Simulation summary

- In1 Zr3 (space group P63/mmc, hexagonal): r2SCAN a 6.310 Å, c-axis lattice parameter 10.36 Å
- La2 Ni1 O6 Zn1 (space group C2/m, monoclinic), neutral vacancy on the Zn sublattice (V_Zn), 40 atoms/cell: r²SCAN+rVV10 net magnetic moment of the simulation cell (spin only) 1.995 Bohr magnetons, maximum site-projected spin moment 0.122 Bohr magnetons
- C4 Si1 Ti1 W2 (11-20) (space group P3m1, trigonal), d_slab = 6.4 Å: PBEsol (remark: doubtful: the cells may differ in a second way, such as a distortion that only some of them made, so their differences needn't come from the stated change) work function Φ 4.57 eV
- AgInTe2 (space group I-42d), Hf substituting for Ag, 1 in 10: WC (remark: doubtful: the moment doesn't fit the electron count, so bands are partly filled on this k-mesh) net magnetic moment of the simulation cell (spin only) 1.912 Bohr magnetons, maximum site-projected spin moment 0.929 Bohr magnetons